Calculated properties

- sodium mercury selenide Na2HgSe2 (space group I4/mmm, tetragonal): AFQMC on cohesion (with the RPA's size correction) E_coh (AFQMC) 2.456 eV/atom, proportion of the cohesion energy arising from correlation effects 40 %